Computed values

Crystal, Symmetry, System, Functional, Remark, Result
hexagonal pentatitanium trisilicide, P6_3/mcm, "hafnium replacing titanium, most stable of the symmetry-inequivalent sites, chemical-potential limits from the pure elements or the onset of spontaneous vacancies, other compounds neglected", r2SCAN, not checked against measurements, "solution energy of Hf under Ti-rich conditions, relative to bulk Hf -0.08 eV; solution energy of Hf under Si-rich conditions, relative to bulk Hf -1.39 eV"
cubic gold, Fm-3m, "free-standing 0.71 nm thick (111) film, 3 atomic planes, ordered array of 6.8 F adatoms per nm² on the upper surface", PBEsol on rescaled r2SCAN geometries, this method missed its lab check on elements' work functions, (Φ_top + Φ_bottom)/2 6.22 eV
short-circuited Mo(110)/Hf0.5Zr0.5O2(001)/Mo(110) capacitor with a polar Pca2_1 film, -, "8 cation monolayers, ordered alloy, bcc Mo electrodes strained to the film's in-plane lattice, abrupt single-domain, P up relative to a cubic fluorite reference, one H added between cation planes 4 and 5 numbered from the bottom, 1 per 79 Å², neutral supercell", PBEsol with a finer k-mesh on r2SCAN+rVV10 geometries, not checked against measurements; includes a change in the film far from the defect, "formation energy of the added H, relative to H2 at 0 K, uncorrected 1.03 eV"
"zinc blende ZnO doped with Sn on 4.17% of cation sites, charge-compensated by cation vacancies on 4.17% of cation sites", -, "0 GPa, Zn44Sn2O48 quasirandom supercell, single configuration", r2SCAN+rVV10, -, Sn effective coordination number 3.9; average bond length of Sn 1.970 Å; Zn effective coordination number 4.0; average bond length of Zn 1.963 Å; O effective coordination number 3.8; average bond length of O 1.964 Å
pristine β-Ga2O3(010), -, "N atom (bonded to 2 C, and to Ga of the surface) of intact adsorbed pyridine, θ = 0.73 nm⁻²", r2SCAN+rVV10, "the surface is metastable, as it has a lower form", smallest bond length d(N–C) 1.33 Å; distance from N to its farthest bonded C neighbor 1.35 Å; adsorbate–surface N–Ga bond length 2.02 Å; perpendicular height above the outermost heavy atom of the adsorbate-free substrate 1.5 Å
tetragonal MgZnSe2, P-4m2, "phosphorus replacing zinc, alloy with an ordered atomic arrangement", r2SCAN+rVV10, -, "shortest P–Se separation, defect charge +3 2.24 Å; off-center displacement of P (charge state +3) 0.01 Å; shortest P–Se separation, defect charge -1 2.45 Å; off-center displacement of P (charge state -1) 0.97 Å; shortest P–Se separation, defect charge -2 2.47 Å; off-center displacement of P (charge state -2) 1.66 Å"
amorphous InGaO_x (In/Ga = 1/2), -, "In atom (bonded to 6 O and 1 H; to 6 O without the defect; 1.97 Å from the defect) at interstitial H (charge -1; as H on metal; nearest metals In at 1.8 Å, In at 2.0 Å, Ga at 2.7 Å, Ga at 2.9 Å and Ga at 3.0 Å)", LAK on r2SCAN geometries, "such values missed their lab check, which had only other elements; a learned potential made the glass; usually not the lowest form at this charge", ¹¹⁵In nuclear quadrupole coupling constant (C_Q) 140 MHz
"TS1 (In(OH)2(H2O)-OIn(OH)2(H2O) + HBr, In–O cleavage, In2O3 cluster model, aq.)", -, "3 further explicit waters, etchant at 1 mol/L, its parts already together, a path on which the metal first binds the new group; at this point: In-Br forms", B3LYP-D4/C-PCM, -, imaginary-mode frequency ν_i (magnitude) 52 cm^-1
ML SnS (SnS structure), -, "at -2% strain along the zigzag axis with the other axis held, in a form that is relaxed from a start with the two planes slid opposite ways, and the metals close together between the chalcogens, on the polar form's lattice", r2SCAN+rVV10, not checked against measurements, energy measured from that of the polar phase 401.71 meV per 4-atom cell
"free-standing ZrO2 slab (parent phase: antipolar orthorhombic Pbca, orientation: (001), cation layers: 6)", -, "indexed to 10.1 Å × 5.3 Å × 5.1 Å, uncovered surfaces, 1 Ge for Zr per 53 Å² of cell area, dopants in the subsurface cation layer", r2SCAN+rVV10, not checked against measurements; the k-mesh can miss a band edge, "ionisation energy at the face closer to the dopants 7.65 eV; E_vac − E_VBM at the far surface 6.68 eV; depth of the conduction band minimum below the vacuum level of the face near the dopants 4.07 eV; electron affinity (E_vac − E_C), far face 3.11 eV; theoretical VBM–CBM gap (counting any surface states) 3.6 eV"
TaI5 adsorbed on Si-terminated TaSi2(10-12) precovered with 3.9 N(CH3)2 per nm², -, 1.53 nm² cell, rev-vdW-DF2, this method missed its lab check on clean surfaces; an adsorbed state may be short-lived; it may split as it lands; it binds differently on the clean surface, change in adsorption energy relative to the clean surface (positive = weaker binding) 1.98 eV
"(0001)-oriented wurtzite-phase ZnO, surface-hydroxylated to 5.6 bridging OH groups/nm²", -, "Si atom (in H8NSi3; bonded to 2 H and N, and to O of the surface; Si-N 1.80 Å, Si-surface O 1.60 Å) of reacted trisilylamine (split into H8NSi3 (on O and Zn) and H (on Zn)), θ = 0.92 nm⁻²", r2SCAN+rVV10, the slab has an unscreened polarization field; other products may be lower, Si-H bond distance 1.49 Å; perpendicular height above the outermost heavy atom of the adsorbate-free substrate 1.6 Å